Calculated properties

hydroxylated (-111) surface of monoclinic HfO2 with 2.3 terminal and 2.3 bridging OH groups per nm², O atom (in C9H24HfN3O3; bonded to H and O; donating an H bond to O) of the adsorbed product of the step O-Hf(NEtMe)3* + O3 → O-Hf(NEtMe)2(NMeCHMe-OOOH)* (earlier: Hf(NEtMe)4 binds at O-H and loses NEtMe as HNEtMe), surface coverage 0.76 nm⁻² / r2SCAN ΔSCF on r2SCAN+rVV10 geometries (remark: its lab check passed, but had no case like this; the product may have lower forms) / initial-state component of the O 1s binding energy shift with respect to the substrate line 3.00 eV
HfO2/SiO2/Si(001) structure with nitridation of the SiO2 layer, O atom (bonded to 2 Si at 1.65 to 1.71 Å with an angle of 142°; 2.9 Å from the defect's centre; 1.2 Å into the amorphous SiO2 from the Si/SiO2 interface at the channel's upper face) at a Si dangling bond (backed by three Si) (charge 0; spin moment 1 μB; 1.1 Å into the Si from the Si/SiO2 interface at the channel's upper face) in a stack / PBEsol ΔSCF on HSE06 geometries (remark: atoms' shifts narrowly missed their lab check; one small model of the interface) / contribution of initial-state effects to the oxygen 1s XPS shift compared with the same atom without the defect -0.01 eV / core-hole screening contribution to the O 1s shift with respect to the same atom in the absence of the defect -0.06 eV
silanol-terminated SiO2 (α-cristobalite, (101) face) with 4.9 single ≡Si–OH sites per nm², O atom (in H3O3Si; bonded to 2 O) of the adsorbed product of the step O-SiH3* + O3 → O-SiH2(OOOH)* (earlier: SiH3(NiPr2) binds at O-H and loses NiPr2 as HNiPr2), surface coverage 0.61 nm⁻² / r2SCAN ΔSCF on r2SCAN+rVV10 geometries (remark: not checked against measurements; the product may have lower forms) / initial-state part of the O 1s shift (relative to O bonded to 2 O in gaseous O3) -4.39 eV
(2×1)-reconstructed Si(100) surface with each dimer atom capped by one H, O atom (in C3CoNO4; bonded to N, and to Si of the surface) of reacted Co(CO)3(NO) (inserted into a surface Si-Si bond), surface coverage 0.85 nm⁻² / r2SCAN ΔSCF on r2SCAN+rVV10 geometries (remark: not checked against measurements; other products may be lower) / initial-state O 1s chemical shift referenced to N-bonded O in the free Co(CO)3(NO) molecule -2.22 eV
amorphous InGaZnO4 surface at a coverage of 6.9 OH per nm², O atom (in ClMoO2; bonded to Mo; accepting an H bond from O; one of 2 alike) of the adsorbed product of the step O-H* + MoO2Cl2 → O-MoO2Cl* + HCl, surface coverage 0.86 nm⁻² / r2SCAN ΔSCF on r2SCAN+rVV10 geometries (remark: not checked against measurements; one small patch, and a learned potential made the glass; the surface is metastable, as it has a lower form; the product may have lower forms) / initial-state O 1s chemical shift referenced to Mo-bonded O in the free MoO2Cl2 molecule -1.19 eV
hydroxylated (0001) slab of hexagonal La2O3 (OH coverage: 10.0 nm⁻²), surface O atom (bonded to H and 3 La; 0.2 Å below the adsorbate-free surface's top heavy atom) beside the adsorbed product of the step O-H* + MoO2Cl2 → O-MoO2Cl* + HCl, surface coverage 0.83 nm⁻² / r2SCAN ΔSCF on r2SCAN+rVV10 geometries (remark: its lab check passed, but had no case like this; one of several forms of this termination; the surface is metastable, as it has a lower form; the substrate's O line converged slowly; the product may have lower forms) / initial-state component of the O 1s binding energy shift with respect to the substrate line 0.85 eV
amorphous Al2O3 with 7.2 OH per nm², O atom (bonded to W) of intact adsorbed WOCl4, coverage 0.90 per nm² / r2SCAN ΔSCF on r2SCAN+rVV10 geometries (remark: not checked against measurements; one small patch, and a learned potential made the glass; the surface is metastable, as it has a lower form; a bond of the surface opens) / initial-state O 1s chemical shift referenced to W-bonded O in the free WOCl4 molecule -1.27 eV
interface model of monoclinic HfO2(001) on a-SiO2, O atom (bonded to 4 Hf at 2.12 to 2.63 Å; 2.6 Å from the defect's centre; 2.6 Å into the monoclinic HfO2 from the interface) at an O vacancy (charge -1; spin moment 1 μB; 1.5 Å into the monoclinic HfO2 from the interface) in a stack / PBEsol ΔSCF on HSE06 geometries (remark: atoms' shifts narrowly missed their lab check; one small model of the interface) / initial-state binding-energy shift ΔE_init of O 1s w.r.t. the interior average of pristine monoclinic-phase HfO2 0.11 eV / core-hole screening contribution to the O 1s binding energy shift, referenced to the average over interior sites of defect-free m-HfO2 -0.17 eV
SiO2-on-silicon system with (111) substrate orientation, O atom (bonded to 2 Si at 1.60 to 1.65 Å with an angle of 151°; 3.9 Å from the defect's centre; 0.9 Å into the amorphous SiO2 from the interface) at a Si dangling bond (backed by three Si, a centre of the Pb family) (charge 0; spin moment 1 μB; 0.8 Å into the Si from the interface) in a stack / PBEsol ΔSCF on HSE06 geometries (remark: atoms' shifts narrowly missed their lab check; one small model of the interface) / oxygen 1s chemical shift excluding final-state screening, referred to the average photoemission line inside the amorphous SiO2 film without the defect 0.12 eV / final-state contribution to the O 1s core-level shift relative to the mean line inside defect-free amorphous SiO2 -1.05 eV